Computed values

Calculations on LiAgPdF<sub>5</sub> (C2/c) with r²SCAN shifted to the HSE06 gap yield a refractive index at 589 nm (along b) of 1.75, a refractive index at 589 nm (at 25° from a) of 1.85 and a refractive index at 589 nm (at 49° from c) of 2.38.
Calculations on CoO<sub>2</sub> (Cm) with r²SCAN+U+rVV10 yield a magnetic moment of 0.0 μB per atom.
With r²SCAN+U, we obtain for Ca<sub>2</sub>Ta<sub>2</sub>VO<sub>8</sub> (C2/c) a magnetic moment of 0.0 μB per atom.
Calculations on Pt<sub>8</sub>Zn<sub>2</sub>Ge (C2/m) with r²SCAN yield a reflectance (450 nm) of 57 %, a reflectance (550 nm) of 60 %, a reflectance (633 nm) of 62 % and a reflectance (650 nm) of 63 %.
Calculations on the Mössbauer signal from 99Ru nuclei in MnRuRhAl (F-43m) with r²SCAN yield an isomer shift against Ru metal (Ru) of -0.34 mm/s, a quadrupole coupling (Ru) of -0.03 mm/s, a field gradient Vzz (Ru) of -0.40 ×10²¹ V/m² and a field gradient's asymmetry (Ru) of 0.00.
With r²SCAN+rVV10, we obtain for La<sub>4</sub>BiSb<sub>2</sub>Te (P2/m) a reflectance (450 nm) of 35 %, a reflectance (550 nm) of 37 %, a reflectance (633 nm) of 36 % and a reflectance (650 nm) of 35 %.
With r²SCAN shifted to the HSE06 gap with spin–orbit coupling, we obtain for Sr<sub>5</sub>Bi<sub>2</sub>O<sub>2</sub> (P4/mmm) a refractive index at 589 nm (across c) of 2.98 and a refractive index at 589 nm (along c) of 3.01.
Calculations on Mg<sub>3</sub>Ag<sub>2</sub> (I4/mmm) with r²SCAN yield a field gradient Vzz (Ag) of -0.25 ×10²¹ V/m² and a field gradient's asymmetry (Ag) of 0.00.
With r²SCAN+rVV10, we obtain for RbSr<sub>2</sub>LaBr<sub>8</sub> (P2/m) a nearest neighbours (La–Br) of 2.92 Å, a nearest neighbours (Sr–Br) of 2.99 Å and a nearest neighbours (Rb–Br) of 3.25 Å.
With r²SCAN, we obtain for Mg<sub>2</sub>Pd<sub>8</sub>Bi (Immm) a mean interband ε2 from 800 to 2500 nm of 41.
Calculations on Sr<sub>4</sub>V<sub>2</sub>O<sub>4</sub>(Se<sub>2</sub>O<sub>5</sub>)(SeO<sub>3</sub>)<sub>4</sub> (Fdd2) with r²SCAN yield a hole mass (along c) of 5.6 m_e, a hole mass (along a) of 8.7 m_e and a hole mass (along b) of 8.8 m_e.
With r²SCAN, we obtain for Sc<sub>2</sub>V<sub>4</sub>Co<sub>3</sub>C<sub>3</sub> (C2/c) a states at the Fermi level per eV per atom of its element (Sc 3d) of 0.34, a states at the Fermi level per eV per atom of its element (V 3d) of 0.57, a states at the Fermi level per eV per atom of its element (Co 3d) of 0.81 and a states at the Fermi level per eV per atom of its element (C 2p) of 0.057.